## Cs2PuI2Br4 [C2/m]
r2SCAN+U results
EFG Vzz (Cs): 0.97 ×10²¹ V/m²
(Vxx − Vyy)/Vzz at the Cs site: 0.40
modulus of the cesium nuclear quadrupole coupling e²Qq/h: 0.080 MHz
highest-frequency Cs NQR line: 0.017 MHz
EFG Vzz (I): 18.1 ×10²¹ V/m²
(Vxx − Vyy)/Vzz at the I site: 0.09

## Y4Pt [I4/m]
r²SCAN results
density of states at the Fermi energy: 0.56 per eV per atom

## radium vanadium nitride (RaVN2) [Cmce]
r²SCAN results
average Bader volume per Ra atom: 28.0 Å3
average Bader volume per V atom: 8.8 Å3
average Bader volume per N atom: 16.6 Å3

## ThNiIn intermetallic [P-62m]
r²SCAN results
Th 6d contribution to N(EF) in states per eV per Th atom: 0.67
Th 5f contribution to N(EF) in states per eV per Th atom: 0.16
Ni 3d contribution to N(EF) in states per eV per Ni atom: 0.23
In 5s contribution to N(EF) in states per eV per In atom: 0.015
In 5p contribution to N(EF) in states per eV per In atom: 0.28

## Pa2PN5 [C2/c]
r²SCAN results
protactinium 6d occupation number per atom: 1.9
occupied Pa 6d band centre relative to the VBM: -3.40 eV
protactinium 5f occupation number per atom: 1.5
occupied Pa 5f band centre relative to the VBM: -1.65 eV
phosphorus 3p occupation number per atom: 1.1
occupied P 3p band centre relative to the VBM: -5.02 eV

## lanthanum indium carbide (La4In2C) [I4_1/amd]
r²SCAN results
formation enthalpy: -0.48 eV atom⁻¹

## lanthanum gold indium germanide (LaAu2InGe) [P4/nmm]
r²SCAN results
real part of the relative permittivity at 633 nm: 3.1
ε2 at 633 nm: 18

## Cu2NiTi3(PO4)6 [P1]
r2SCAN+U results
copper 3d occupation number per atom: 9.1
occupied Cu 3d band centre relative to the VBM: -4.07 eV
nickel 3d occupation number per atom: 8.2
occupied Ni 3d band centre relative to the VBM: -1.64 eV
titanium 3d occupation number per atom: 1.9
occupied Ti 3d band centre relative to the VBM: -4.45 eV

## yttrium copper magnesium telluride (YCuMgTe3) [P2_1/m]
r2SCAN+rVV10 results
energy spacing of the two uppermost valence bands: 0.37 eV

## SrZn2F6 [P-31m]
r2SCAN+SOC results
spin-orbit-induced spin splitting in the valence band: 0.00 meV
k-linear spin-splitting coefficient of the valence band: 0.00 eV Å
conduction-band spin splitting: 0.00 meV
CB spin-splitting coefficient α: 0.00 eV Å

## C12H10N4O2 [P21/c]
r2SCAN+rVV10 results
EFG Vzz (O): -15.5 ×10²¹ V/m²
(Vxx − Vyy)/Vzz at the O site: 0.09
modulus of the oxygen nuclear quadrupole coupling e²Qq/h: 9.59 MHz
highest-frequency O NQR line: 2.87 MHz

## Na3Np3GeS8 [R-3m]
r²SCAN results
calculated smallest direct band-gap energy Eg,dir: 0.28 eV
calculated band gap including spin-orbit coupling: 0.08 eV

## Tl3TmBi2Te6 [C2/m]
HSE06 results
remark: 4f levels left out
calculated bandgap energy: 1.03 eV

## Mg7Al13 intermetallic [P-3m1]
r²SCAN results
average Bader volume per Mg atom: 7.4 Å3
average Bader volume per Al atom: 25.0 Å3

## copper niobium oxide (Cu6NbO8) [I422]
r²SCAN results
crystal density: 5.25 g/cm^3

## Sc8As3Te4Se [R-3m]
r²SCAN results
small-sphere absorption in water over the 400–700 nm range: 13 μm²/μm³
small-sphere absorption in water over the 700–1350 nm range: 12 μm²/μm³